Calculated properties

TiPtAu (I4mm) was studied in DFT-PBEsol, where its formation energy equals -0.72 eV/atom.

C12H4N2O2 (P-1) was studied in r²SCAN+D3(BJ), where its formation energy equals 0.09 eV/atom.

Zn3Al2S5Se (R3) was studied in DFT-PBEsol, where its formation energy equals -0.90 eV/atom.

ZnH12TeO9 (R3) was studied in DFT (LDA) (remark: doubtful: it includes the strain energy of another functional's geometry), where its formation energy equals -1.34 eV/atom.

Within DFT-PBEsol, BaMgAsO4F (C2/c) is found to have a formation energy of -2.48 eV/atom.

Within PET-OMAD-S (machine-learned potential), ordered CdBeS0.5Se1.5 (P3m1) is found to have a formation energy of -0.63 eV/atom.

ordered CaMgSi0.5Ge0.5 (Pmc21) was studied in DFT-r2SCAN, where its formation energy equals -0.58 eV/atom.

Within DFT-PBEsol, ordered GaP0.2As0.8 (R-3m) is found to have a formation energy of -0.05 eV/atom.

Within DFT-PBEsol, AuCuSb (F-43m) is found to have a formation energy of 0.05 eV/atom.

Within DFT (LDA), Pb2NiO3F (P4/nmm) (remark: doubtful: it includes the strain energy of another functional's geometry) is found to have a formation energy of -1.47 eV/atom.

Na2CuBi3ZrS8 (C2/m) was studied in DFT-r2SCAN, where its formation energy equals -0.87 eV/atom.

Ga3AlN2P2 (Pm) was studied in DFT (LDA) (remark: doubtful: it includes the strain energy of another functional's geometry), where its formation energy equals -0.49 eV/atom.

Within SCAN+rVV10, Au2Sn3Pb (Pn-3m) (remark: doubtful: it includes the strain energy of another functional's geometry) is found to have a formation energy of -0.08 eV/atom.

NaAuH2S2 (Pm) was studied in DFT-r2SCAN, where its formation energy equals -0.39 eV/atom.

MgSc2HfO (P4/mmm) was studied in RPA@r²SCAN, where its formation energy equals -1.14 eV/atom.

Within DFT-r2SCAN, AgNaVF6 (F-43m) is found to have a formation energy of -2.60 eV/atom.

Within DFT-PBEsol, NbWRu2Rh2 (Imm2) is found to have a formation energy of 0.11 eV/atom.

HfTi2Cu (P4/mmm) was studied in RPA@PBEsol (remark: doubtful: it includes the strain energy of another functional's geometry), where its formation energy equals -0.03 eV/atom.

Within PET-OMat-S (machine-learned potential), V4CrS4 (I4/m) is found to have a formation energy of -0.82 eV/atom.

Within DFT-HSE06, Ba2BiTaO6 (C2/m) is found to have a formation energy of -2.62 eV/atom.

Within DFT-HSE06, ordered TlRbTe0.5Se0.5 (C2/c) (remark: doubtful: it includes the strain energy of another functional's geometry) is found to have a formation energy of -0.68 eV/atom.

PdAuAgIn (F-43m) was studied in LAK (remark: doubtful: it includes the strain energy of another functional's geometry), where its formation energy equals -0.18 eV/atom.

K2CrCl2Br2 (I4/mmm) was studied in SCAN, where its formation energy equals -1.82 eV/atom.

Within RPA@r²SCAN, CaPd3Si2 (P6/mmm) is found to have a formation energy of -0.70 eV/atom.

Within rSCAN, Ta4Fe2NiPtSn4 (I-4) (remark: doubtful: it includes the strain energy of another functional's geometry) is found to have a formation energy of -0.23 eV/atom.

Hg8SeS3Te4 (C2) was studied in DFT-r2SCAN, where its formation energy equals -0.19 eV/atom.

Hg2Ge2TeSe (P21/m) was studied in DFT-PBEsol, where its formation energy equals -0.07 eV/atom.

SrPdAuAsSb (P4/nmm) was studied in DFT-r2SCAN, where its formation energy equals -0.71 eV/atom.

manganese pyrovanadate (C2/c) was studied in DFT-PBEsol, where its formation energy equals -2.08 eV/atom.

Ti5Mn4Co (P4/mmm) was studied in PET-OMat-S (machine-learned potential), where its formation energy equals -0.33 eV/atom.

Within DFT-PBEsol, ordered BaN3Br0.5Cl0.5 (Pm) is found to have a formation energy of -0.99 eV/atom.

Ga3AlNP3 (Amm2) was studied in DFT-PBEsol, where its formation energy equals -0.39 eV/atom.